ωB97M-V without VV10//ωB97X-D3(BJ) gives gaseous BMe2(CH2SiMe3) (name: dimethyl(trimethylsilylmethyl)borane) (remark: not checked against measurements) a mean static electronic polarisability of 17.1 Å^3.
ωB97M-V without VV10//ωB97X-D3(BJ) predicts that gaseous V(NtBu)F3 (name: (tert-butylimido)trifluorovanadium) (remark: not checked against measurements) has a mean static electronic polarisability of 13.8 Å^3.
ωB97M-V without VV10//ωB97X-D3(BJ) gives gaseous MnCp(CO)2(NH3) (name: amminedicarbonyl(cyclopentadienyl)manganese) (remark: not checked against measurements) a mean static electronic polarisability of 17.6 Å^3.
ωB97M-V without VV10//ωB97X-D3(BJ) predicts that gaseous Cu(acac)(NMe3) (name: (acetylacetonato)(trimethylamine)copper) (remark: not checked against measurements) has a mean static electronic polarisability of 21.3 Å^3.
ωB97M-V without VV10//ωB97X-D3(BJ) predicts that gaseous Se(NEt2)(OH) (name: (diethylamido)(hydroxo)selenium) (remark: not checked against measurements) has a mean static electronic polarisability of 13.7 Å^3.
ωB97M-V without VV10//ωB97X-D3(BJ) gives gaseous Co(CO)2(NO)(PMe3) (name: dicarbonyl(nitrosyl)(trimethylphosphine)cobalt) (remark: not checked against measurements; spin-contaminated) a mean static electronic polarisability of 20.9 Å^3.